Computed values

[r2SCAN] TiV4NiGa2 (P-4m2): D_calc = 6.83 g/cm3, energy relative to competing phases = 84 meV/atom, E_coh = 4.49 eV/atom, density of states at the Fermi level = 0.89 per eV per atom
[r2SCAN] Cs3RbAu4 (Im-3m): D_calc = 6.95 g/cm3, energy relative to competing phases = 11 meV/atom, E_coh = 2.40 eV/atom
[r²SCAN+rVV10] ZnAl2GeSe6 (Pna2_1): D_calc = 4.48 g/cm3, energy relative to competing phases = 22 meV/atom, E_coh = 3.70 eV/atom
[r²SCAN+rVV10] Sc2Te2S (R-3m): D_calc = 4.81 g/cm3, energy relative to competing phases = 97 meV/atom, E_coh = 4.90 eV/atom
[r2SCAN] WB2 (R-3m): D_calc = 11.92 g/cm3, E_coh = 7.13 eV/atom, density of states at the Fermi level = 0.107 per eV per atom; vs experimental value: WB2 (hexagonal): density 12.75 g/cm³
[r2SCAN] Li4O (P4/nmm): D_calc = 1.11 g/cm3, energy relative to competing phases = 21 meV/atom, E_coh = 3.00 eV/atom, density of states at the Fermi level = 0.20 per eV per atom
[r2SCAN] SrTiC (P4/nmm): D_calc = 3.12 g/cm3, energy relative to competing phases = 276 meV/atom, E_coh = 5.07 eV/atom, density of states at the Fermi level = 0.46 per eV per atom
[r²SCAN+rVV10] Sc2Au3P4 (P1): D_calc = 7.73 g/cm3, energy relative to competing phases = 91 meV/atom, E_coh = 4.51 eV/atom, density of states at the Fermi level = 0.13 per eV per atom
[r2SCAN] Sc4Fe7Si6 (Im-3m): D_calc = 5.19 g/cm3, E_coh = 4.97 eV/atom, density of states at the Fermi level = 0.603 per eV per atom
[r2SCAN] CaGa2WTe6 (P1): D_calc = 5.84 g/cm3, energy relative to competing phases = 77 meV/atom, E_coh = 3.48 eV/atom, density of states at the Fermi level = 0.15 per eV per atom
[r²SCAN+U+rVV10] Bi2NiO5 (C2/c): D_calc = 8.19 g/cm3, energy relative to competing phases = 44 meV/atom
[r²SCAN+rVV10] Si2O3NH (P2_1): D_calc = 2.45 g/cm3, energy relative to competing phases = 16 meV/atom, E_coh = 5.86 eV/atom
[r2SCAN] NbMn2AlC2 (P6_3/mmc): D_calc = 6.13 g/cm3, energy relative to competing phases = 69 meV/atom, E_coh = 5.57 eV/atom, density of states at the Fermi level = 0.36 per eV per atom
[r2SCAN] AuIrO2 (R-3m): D_calc = 13.27 g/cm3, energy relative to competing phases = 285 meV/atom, E_coh = 4.48 eV/atom
[r2SCAN] LiHoGe (P-62m): D_calc = 6.77 g/cm3, energy relative to competing phases = -86 meV/atom, density of states at the Fermi level = 0.04 per eV per atom
[r²SCAN+rVV10] SrAgBi (Pnma): D_calc = 7.81 g/cm3, energy relative to competing phases = 6 meV/atom, E_coh = 3.26 eV/atom, density of states at the Fermi level = 0.01 per eV per atom
[r²SCAN+U] CuMg3Ni2O6 (Cm): D_calc = 5.21 g/cm3, energy relative to competing phases = 47 meV/atom
[r²SCAN+rVV10] Y2PtSe4 (P21/m): D_calc = 7.15 g/cm3, energy relative to competing phases = 13 meV/atom, E_coh = 5.32 eV/atom
[r²SCAN+rVV10] Cu3Ge2Sb5 (I-4m2): D_calc = 6.12 g/cm3, energy relative to competing phases = 172 meV/atom, E_coh = 3.28 eV/atom, density of states at the Fermi level = 0.41 per eV per atom
[r2SCAN] Ba4HfIr2O12 (R-3m): D_calc = 8.07 g/cm3, energy relative to competing phases = -12 meV/atom, E_coh = 5.69 eV/atom
[r2SCAN] Cr5B4 (P-4m2), spin-restricted: D_calc = 6.54 g/cm3, E_coh = 5.03 eV/atom, density of states at the Fermi level = 0.506 per eV per atom
[r²SCAN+rVV10] VCu3P2 (P4/nmm): D_calc = 6.19 g/cm3, energy relative to competing phases = 155 meV/atom, E_coh = 4.29 eV/atom, density of states at the Fermi level = 0.50 per eV per atom
[r2SCAN] MnZr3N5 (C2/m): D_calc = 6.40 g/cm3, energy relative to competing phases = 116 meV/atom, E_coh = 6.34 eV/atom, density of states at the Fermi level = 0.13 per eV per atom
[r²SCAN+rVV10] Ga(CO3)F (P2_1): D_calc = 4.34 g/cm3, energy relative to competing phases = 25 meV/atom, E_coh = 5.28 eV/atom